Crystal  Symmetry  Case  Functional  Remark  Thin-film resistivity at 295 K and 5 nm thickness [μΩ·cm]  Thin-film resistivity at 295 K and 10 nm thickness [μΩ·cm]  Thin-film resistivity at 295 K and 20 nm thickness [μΩ·cm]
Li2AgAl  F-43m  (111) top surface, current in that plane and perpendicular to [10-1], single crystal with fully diffuse surfaces  r²SCAN + a Boltzmann size-effect model  not checked against measurements; its bulk resistivity comes from a calculation that missed its lab check  15.7  11.2  8.78